{"formula": "Al₃Ni₂Co₃Ti₂", "sg": "P4mm", "case": "ε_[100] = +3%, uniaxial", "xc": "DFT-PBEsol", "density of states within about 0.2 eV of the Fermi energy [states/eV per atom]": 0.737, "spin polarization near EF [%]": -2.75, "maximum site-projected spin moment [Bohr magnetons]": 0.523, "energy relative to the unstrained structure [meV atom⁻¹]": 2.397, "longitudinal stress in uniaxial tension (+) or compression (−) [GPa]": 2.697}
{"formula": "SnZnSe", "sg": "P3m1", "xc": "hybrid DFT (HSE06)", "density of states within about 0.2 eV of the Fermi energy [states/eV per atom]": 0.314, "Fermi-surface average of vF [10⁵ m/s]": 8.727}
{"formula": "ordered Ti₀.₂₅Zr₀.₇₅Rh", "sg": "Pmmm", "case": "keeping the TiZr₃Co₄ lattice", "xc": "DFT-PBEsol", "density of states within about 0.2 eV of the Fermi energy [states/eV per atom]": 0.960}
{"formula": "Zn₄Cu₃Mn", "sg": "P4/mmm", "case": "(100) plane strained biaxially by +0.75%", "xc": "DFT-PBEsol", "density of states within about 0.2 eV of the Fermi energy [states/eV per atom]": 0.348, "spin polarization near EF [%]": -18.69, "maximum site-projected spin moment [Bohr magnetons]": 2.687, "energy relative to the unstrained structure [meV atom⁻¹]": 0.717, "mean in-plane normal stress in the tension-positive convention [GPa]": 1.433}
{"formula": "Sn₂VS₆", "sg": "R-3", "case": "keeping the NbSn₂S₆ lattice", "xc": "rVV10", "density of states within about 0.2 eV of the Fermi energy [states/eV per atom]": 0.488}
{"formula": "BaNbS3", "sg": "Pm-3m", "xc": "LDA+SOC", "density of states within about 0.2 eV of the Fermi energy [states/eV per atom]": 0.280}
{"formula": "AgF2", "sg": "Immm", "xc": "r2SCAN+D3(BJ)", "density of states within about 0.2 eV of the Fermi energy [states/eV per atom]": 0.494, "Fermi-surface average of vF [10⁵ m/s]": 2.272}
{"formula": "Nb₃HfN₄", "sg": "C2/m", "xc": "vdW-DF-cx", "density of states within about 0.2 eV of the Fermi energy [states/eV per atom]": 0.385}